Computed values

When the reaction [C4H7O]* + Ru(EtCp)2 → EtCp* + [C4H7O]Ru(EtCp)* (Ru(EtCp)2 = bis(ethylcyclopentadienyl)ruthenium) at a full inhibitor layer of butanal (bound by butanal → C4H7O* + ½ H2; 5.9 per nm²), less one molecule per cell, on clean Mo(110) surface (1.54 nm² surface unit cell) is calculated with r2SCAN+rVV10 (remark: not checked against measurements; from a constrained structure, not a true saddle), the ΔETS (vs. separated reactants) is 5.56 eV and the transition-state energy relative to the adsorbed state is 6.26 eV. When the formation of [Ru(C5H7O2)(H2O)4]²⁺ and 2 H2O from [Ru(H2O)6]³⁺ and C5H7O2⁻ in aqueous solution (ligand, in any protonation state: acetylacetonate) is calculated with ωB97M-V/SMD//B3LYP-D4 with no outer waters (remark: this method missed its lab check; the method's mean absolute error on like measurements is 8.1 log units), the log stability constant (log₁₀ K) at 25 °C is 29.1 and the ΔrG° at 25 °C is -166.0 kJ/mol. We ran optB88-vdW//rev-vdW-DF2 on NH2N* dissociation into NH2* and N* on the N/Ti-terminated TiN(100) surface (remark: the same calculation in rev-vdW-DF2 missed its lab check) and found that its reaction barrier measured from the adsorbed reactant is 1.10 eV. We ran r2SCAN with HSE06 band edges on S on F's site in α-AlF3 in R-3c (with the pure elements as reservoirs) (remark: not checked against measurements) and found that its ΔHf (EF = E_VBM + Eg/2) is 7.05 eV and its energetically most favorable charge state, Fermi level halfway between VBM and CBM is 0.00 e.